Computed values

At the r2SCAN+rVV10 level, Ba₂HfSe₄ (#11) shows an energy of formation of -2.00 eV per atom.
At the r²SCAN level, Ag₆Zn₆Ga (#191) shows an energy of formation of 0.01 eV per atom.
According to r2SCAN+rVV10, Tl4CeBi3S8 (R-3m) has an energy of formation of -0.80 eV per atom.
At the r²SCAN level, CeHf₇O₁₆ (#2) shows an energy of formation of -3.76 eV per atom.
According to r²SCAN, RhH (Fm-3m) has an energy of formation of 0.05 eV per atom.
At the r²SCAN level, Ba₃Sb₂(PO₄)₄ (#15) shows an energy of formation of -2.63 eV per atom.
According to r²SCAN, Cu₁₁In₉ (#10) has an energy of formation of -0.05 eV per atom.
At the r²SCAN level, Ta₂Nb₅Pd₂ (#2) shows an energy of formation of -0.14 eV per atom.
At the r²SCAN level, V₈Ga₄CN₃ (#164) shows an energy of formation of -0.79 eV per atom.
At the r²SCAN level, Mn₂PuS₄ (#63) shows an energy of formation of -1.39 eV per atom.
According to r²SCAN, ScPaS₃ (#63) has an energy of formation of -2.06 eV per atom.
At the r²SCAN level, LaYGe₃ (#63) shows an energy of formation of -0.82 eV per atom.